Calculated properties

[r2SCAN meta-GGA] rhombohedral Ti4Co3 (R-3): 15 component of the elastic stiffness tensor in Voigt notation = 4.0 GPa
[r2SCAN + spin-orbit coupling] monoclinic (H3O)2SO4·6H2O (Cc): valence-band spin-splitting energy = 1 meV, conduction-band spin splitting = 0.00 meV